formula & symmetry & functional & remark & net magnetic moment [μB/atom] \\
\hline
Sn$_2$CuO$_3$ & P2$_1$/m & r2SCAN+rVV10 & - & 0.00 \\
C$_5$H$_4$ & P1 & r2SCAN+rVV10 & - & 0.00 \\
WZr$_2$O$_7$ & P2$_1$/c & r2SCAN+rVV10 & - & 0.00 \\
CrSi$_3$ & P6$_2$22 & r2SCAN & - & 0.00 \\
KUVO6 & P21/c & r2SCAN+rVV10 & - & 0.00 \\
manganese(VI) oxide & P2/c & PBEsol & the magnetic order is undecided & 0.00 \\
NbAg$_2$SbO$_6$ & C2/m & SCAN & - & 0.00 \\
SiP2O7 & P63/m & HSE06 & - & 0.00 \\
AgCaSrF$_5$ & Immm & r2SCAN & - & 0.00 \\
Pt$_2$AgS$_3$ & P$\bar{3}$m1 & r2SCAN & - & 0.00 \\
Mn$_4$Ti$_5$ & P$\bar{3}$1m & PBEsol & - & 0.00 \\
Co5Ni2 & C2/m & r2SCAN & - & 1.51 \\